The F_O–F_O pair in m-hafnium oxide (charge 0, on the O site with 3 Hf at 2.04 to 2.14 Å) was studied in DFT (r2SCAN) (remark: such values missed their lab check), where its initial-state O 1s binding-energy shift from the perfect crystal (one atom 3.8 Å from the defect's centre) equals -0.08 eV, its initial-state O 1s binding-energy shift from the perfect crystal (one atom 3.9 Å from the defect's centre) equals -0.02 eV, its initial-state O 1s binding-energy shift from the perfect crystal (one atom 4.0 Å from the defect's centre, the lower in value of 2 sorts there) equals -0.18 eV and its initial-state O 1s binding-energy shift from the perfect crystal (one atom 4.0 Å from the defect's centre, the higher in value of 2 sorts there) equals 0.09 eV.

the gas-phase dissociative ionization e⁻ + WCpH2 → WH2 + Cp⁺ + 2 e⁻ was studied in B2GP-PLYP-D3(BJ)//ωB97X-D3(BJ) (remark: not checked against measurements; a ground state's spin is unsure), where its thermochemical threshold energy at 0 K equals 12.66 eV.